{"formula": "Cu3VS4", "sg": "I-42m, No. 121", "xc": "PET-OMAD-S (machine-learned potential)", "VRH shear modulus G [GPa]": 19.29, "VRH Young's modulus [GPa]": 54.16, "C11 [GPa]": 112.6, "C12 [GPa]": 86.35, "C13 [GPa]": 84.34, "C33 [GPa]": 110.9}
{"formula": "RhPt5", "sg": "Cmmm", "xc": "PET-OMat-S (machine-learned potential)", "VRH shear modulus G [GPa]": 55.65, "VRH Young's modulus [GPa]": 154.7, "Poisson's ratio (Hill)": 0.390, "longitudinal acoustic velocity (polycrystalline average) [km s⁻¹]": 3.983, "polycrystalline transverse sound velocity [km s⁻¹]": 1.692, "θD from elastic constants [K]": 229.1}
{"formula": "TiCu3", "sg": "Pm-3m, No. 221", "xc": "r2SCAN meta-GGA", "VRH shear modulus G [GPa]": 26.96, "VRH Young's modulus [GPa]": 75.97, "Poisson's ratio (Hill)": 0.409}
{"formula": "Ta3W3Mo2", "sg": "Cmm2, No. 35", "xc": "EAM (force field)", "VRH shear modulus G [GPa]": 107.4, "VRH Young's modulus [GPa]": 282.1, "Poisson's ratio (Hill)": 0.313, "longitudinal acoustic velocity (polycrystalline average) [km s⁻¹]": 4.939, "polycrystalline transverse sound velocity [km s⁻¹]": 2.576, "θD from elastic constants [K]": 337.1}
{"formula": "Ca6In2O", "sg": "Fm-3m", "xc": "SevenNet-0 (machine-learned potential)", "VRH shear modulus G [GPa]": 14.75, "VRH Young's modulus [GPa]": 38.30, "C11 [GPa]": 45.72, "C12 [GPa]": 24.56, "C44 [GPa]": 18.44, "Poisson's ratio (Hill)": 0.298}
{"formula": "C12H4F4At2O2", "sg": "P-1, No. 2", "xc": "r2SCAN+D3(BJ)", "VRH shear modulus G [GPa]": 4.07, "VRH Young's modulus [GPa]": 10.80, "Poisson's ratio (Hill)": 0.328}
{"formula": "ordered Hg0.5Zn0.5Se0.25Te0.75", "sg": "P-4m2, No. 115", "xc": "MACE-MPA-0 (machine-learned potential)", "VRH shear modulus G [GPa]": 16.54, "VRH Young's modulus [GPa]": 43.79, "C11 [GPa]": 68.33, "C12 [GPa]": 21.20, "C13 [GPa]": 35.20, "C33 [GPa]": 53.61}
{"formula": "Ti2CrPt", "sg": "Ama2, No. 40", "xc": "MACE-MPA-0 (machine-learned potential)", "remark": "not the ground state", "VRH shear modulus G [GPa]": 68.42, "VRH Young's modulus [GPa]": 179.9, "Poisson's ratio (Hill)": 0.315, "longitudinal acoustic velocity (polycrystalline average) [km s⁻¹]": 5.183, "polycrystalline transverse sound velocity [km s⁻¹]": 2.695, "θD from elastic constants [K]": 363.2}
{"formula": "Ag12AuSb3", "sg": "Fmm2", "xc": "PET-MAD-S 1.6 (machine-learned potential)", "VRH shear modulus G [GPa]": 20.95, "VRH Young's modulus [GPa]": 58.17, "Poisson's ratio (Hill)": 0.388, "longitudinal acoustic velocity (polycrystalline average) [km s⁻¹]": 3.350, "polycrystalline transverse sound velocity [km s⁻¹]": 1.432, "θD from elastic constants [K]": 181.0}
{"formula": "LaYNi4Ga2", "sg": "P-6m2", "xc": "PET-OMat-S (machine-learned potential)", "VRH shear modulus G [GPa]": 36.28, "VRH Young's modulus [GPa]": 95.56, "C11 [GPa]": 176.5, "C12 [GPa]": 80.11, "C13 [GPa]": 47.65, "C33 [GPa]": 112.3}
{"formula": "Sr2ZnPAs", "sg": "Cmc21", "xc": "GGA-PBEsol", "VRH shear modulus G [GPa]": 30.35, "VRH Young's modulus [GPa]": 75.69, "Poisson's ratio (Hill)": 0.247, "longitudinal acoustic velocity (polycrystalline average) [km s⁻¹]": 4.469, "polycrystalline transverse sound velocity [km s⁻¹]": 2.591}
{"formula": "Rb3CoH6", "sg": "Fm-3m", "xc": "GGA-PBEsol", "VRH shear modulus G [GPa]": 15.94, "VRH Young's modulus [GPa]": 39.69, "C11 [GPa]": 52.41, "C12 [GPa]": 12.72, "C44 [GPa]": 13.76}